Calculated properties

Compound; Space group; System; Method; Remark; Result
Cu4PtCa; Cmmm, No. 65; slab: large; RPBE; +3.68 eV and +2.94 eV on other faces; DFT-RPBE OOH adsorption energy 3.74 eV
NiHo2As2; P6_3/mmc, No. 194; -; RPBE; +0.92 eV on another face; DFT-RPBE OOH adsorption energy 2.12 eV
CuCeAsH; P-3m1, No. 164; (01-12) surface plane; RPBE; -; DFT-RPBE OOH adsorption energy 2.29 eV
Cu2PtSc; Pmmn, No. 59; slab: large; RPBE; +2.63 eV on another face; DFT-RPBE OOH adsorption energy 2.17 eV
La4Bi2Te; I-42d; -; RPBE; -; "DFT-RPBE OOH adsorption energy 1.56 eV; O adsorption energy minus OOH adsorption energy (RPBE) -4.60 eV"